DFT results

| Formula | Space group | Method | G [GPa] | Tensile modulus [GPa] |
|---|---|---|---|---|
| LaMoRu$_{4}$Ge$_{3}$ | I4mm, no. 107 | r2SCAN | 80.2 | 208 |